Computed values

At the OFR2 level, MgMnCu2N in #123 (remark: not the ground state; doubtful: it includes the strain energy of another functional's geometry) shows a formation energy of -0.01 eV/atom.